Computed values

When CaCu₂Mg₂Si₂ (space group R3̄m, #166) is calculated with DFT (r2SCAN), the bandwidth of hyperbolic dispersion is 0.13 eV and the mean ε2 over 800–2500 nm (interband only, no Drude term) is 4.3.

When GaMg₃Zn₂ (space group P4/mmm, #123) is calculated with DFT (r2SCAN), the bandwidth of hyperbolic dispersion is 0.00 eV and the mean ε2 over 800–2500 nm (interband only, no Drude term) is 51.

We ran DFT (r2SCAN) on AgAu3 (space group P63/mmc) and found that its bandwidth of hyperbolic dispersion is 0.00 eV and its mean ε2 over 800–2500 nm (interband only, no Drude term) is 16.

When AlPd₆Sc₅ (space group Immm, #71) is calculated with DFT (r2SCAN), the bandwidth of hyperbolic dispersion is 0.00 eV and the mean ε2 over 800–2500 nm (interband only, no Drude term) is 26.

We ran DFT (r2SCAN) on NiRh₂Te₂ (space group Ibam, #72) and found that its bandwidth of hyperbolic dispersion is 0.00 eV and its mean ε2 over 800–2500 nm (interband only, no Drude term) is 39.

When AlBaGaZn₂ (space group I4̄m2, #119) is calculated with DFT (r2SCAN), the bandwidth of hyperbolic dispersion is 0.00 eV and the mean ε2 over 800–2500 nm (interband only, no Drude term) is 22.

When Ga₃Mg₂Ni₂ (space group C2/m, #12) is calculated with DFT (r2SCAN), the bandwidth of hyperbolic dispersion is 0.00 eV and the mean ε2 over 800–2500 nm (interband only, no Drude term) is 29.

When Au₇Ge₂In₂ (space group C2/m, #12) is calculated with DFT (r2SCAN), the bandwidth of hyperbolic dispersion is 0.00 eV and the mean ε2 over 800–2500 nm (interband only, no Drude term) is 64.